First-principles data

At the r2SCAN level, sulfur at the nitrogen position adjacent to an aluminum vacancy defect in wurtzite AlN (charge -2, atom: N with 3 Al at 1.78 to 1.80 Å, 2.1 Å from the defect) shows a ground-state q_Bader(N) of -2.31 e and a change in N Bader charge relative to the perfect crystal of 0.09 e.
At the r2SCAN on r2SCAN+rVV10 geometries level, a surface N atom (bonded to 2 H and Si, and to Zr of the adsorbate; donating 2 H bonds to N; 0.8 Å below the adsorbate-free surface's top heavy atom) beside intact adsorbed Zr(NMe2)4 on amorphous Si3N4 with 4.3 NH2 and 4.3 NH per nm² (coverage 0.86 per nm²) (remark: one small patch, and a learned potential made the glass; the surface is metastable, as it has a lower form; partly dissociated, with a bond stretched by over 18%; a bond of the surface opens) shows a Bader atomic charge q(N) in the electronic ground state of -1.76 e and a QTAIM charge of N in the presence of the core hole, including the hole's charge of -1.54 e.
At the r2SCAN on r2SCAN+rVV10 geometries level, an N atom (bonded to 2 C and Ti) of intact adsorbed Ti(NMe2)4 on bare Ir(111) (coverage 0.98 per nm²) shows a Bader atomic charge q(N) in the electronic ground state of -1.24 e.
At the r2SCAN on r2SCAN+rVV10 geometries level, an N atom (in C6H18N3Si; bonded to 2 C and Si) of reacted SiH(NMe2)3 (split into C6H18N3Si (on Al and Ni) and H (on Ni)) on pristine NiAl(110) (1.08 nm⁻² coverage) (remark: other products may be lower) shows a Bader atomic charge q(N) in the electronic ground state of -1.55 e.
At the r2SCAN on r2SCAN+rVV10 geometries level, an N atom (in C6H18N3Si; bonded to 2 C and Si) of reacted SiH(NMe2)3 (split into C6H18N3Si (on Co and Si) and H (on Co)) on adsorbate-free CoSi₂(111) cut to expose an intact Si-Co-Si sandwich layer (0.91 nm⁻² coverage) (remark: other products may be lower; the hole is probably overscreened in this small cell) shows a QTAIM charge of N in the presence of the core hole, including the hole's charge of -1.32 e and an adsorbate Bader electron gain in the core-hole state (overstates charge transfer) of 0.57.
At the r2SCAN level, zinc at the boron position in BN in F-43m (charge -1, atom: N with 3 B at 1.50 Å and 1 Zn at 1.82 Å, 1.8 Å from the defect) shows a ground-state q_Bader(N) of -2.16 e and a change in N Bader charge relative to the perfect crystal of 0.07 e.
According to r2SCAN, titanium at the gallium position in wurtzite GaN in P6₃mc (charge +1, atom: N with 1 Ti at 1.93 Å and 3 Ga at 1.99 Å, 1.9 Å from the defect) has a ground-state q_Bader(N) of -1.60 e and a change in N Bader charge relative to the perfect crystal of 0.01 e.
At the r2SCAN on r2SCAN+rVV10 geometries level, an N atom (in C2H6N; bonded to 2 C, and to 2 Mo of the surface) of reacted ZrCp(NMe2)3 (split into C9H17N2Zr (on Mo and O) and C2H6N (on Mo)) on Mo(110) surface with a 1/2 ML (2×1) oxygen overlayer in threefold sites (0.89 nm⁻² coverage) (remark: other products may be lower) shows a Bader atomic charge q(N) in the electronic ground state of -1.18 e, a QTAIM charge of N in the presence of the core hole, including the hole's charge of -1.18 e and an adsorbate Bader electron gain in the core-hole state (overstates charge transfer) of 0.62.
According to r2SCAN on r2SCAN+rVV10 geometries, an N atom (in C16H36MgN4; bonded to H and 2 C; donating an H bond to O; one of 2 alike) of reacted bis(N,N'-diisopropylacetamidinato)magnesium (turned into C16H36MgN4 (with H2 from the slab, on O)) on α-cristobalite SiO₂(101) surface with 4.9 single silanol groups per nm² (0.61 nm⁻² coverage) (remark: other products may be lower) has a Bader atomic charge q(N) in the electronic ground state of -1.36 e, a QTAIM charge of N in the presence of the core hole, including the hole's charge of -1.26 e, an adsorbate Bader electron gain in the core-hole state (overstates charge transfer) of 0.09 and a CLS_max − CLS_min for N 1s over like atoms (initial state) of 0.33 eV.
According to r2SCAN on r2SCAN+rVV10 geometries, an N atom (in C8H25MoN4; bonded to 2 C and Mo; N-C 1.45 Å, N-Mo 1.97 Å; one of 2 alike) of reacted Mo(NMe2)4 (turned into C8H25MoN4 (with H from the slab, on Ru)) on Ru(0001), with a full layer of H in fcc hollows (coverage 0.99 per nm²) (remark: other products may be lower) has a Bader atomic charge q(N) in the electronic ground state of -1.16 e, a QTAIM charge of N in the presence of the core hole, including the hole's charge of -1.15 e, an adsorbate Bader electron gain in the core-hole state (overstates charge transfer) of 0.82 and a CLS_max − CLS_min for N 1s over like atoms (initial state) of 0.11 eV.
At the r2SCAN on r2SCAN+rVV10 geometries level, an N atom (in C6H18N3Zr; bonded to 2 C and Zr) of the adsorbed product of the step O-H* + Zr(NMe2)4 → O-Zr(NMe2)3* + HNMe2 on hydroxylated monoclinic HfO2(-111), with 2.3 terminal OH and 2.3 bridging OH per nm² (coverage 0.76 per nm²) (remark: the product may have lower forms) shows a Bader atomic charge q(N) in the electronic ground state of -1.30 e, a QTAIM charge of N in the presence of the core hole, including the hole's charge of -1.21 e and an adsorbate Bader electron gain in the core-hole state (overstates charge transfer) of 0.21.
According to r2SCAN on r2SCAN+rVV10 geometries, an N atom (in C2H6N; bonded to 2 C, and to 2 Cu of the surface) of the adsorbed product of the step Ti(NMe2)4 → Ti(NMe2)3* + NMe2* on bare Cu(111) (coverage 1.14 per nm²) (remark: the product may have lower forms) has a Bader atomic charge q(N) in the electronic ground state of -1.13 e, a QTAIM charge of N in the presence of the core hole, including the hole's charge of -1.15 e and an adsorbate Bader electron gain in the core-hole state (overstates charge transfer) of 0.64.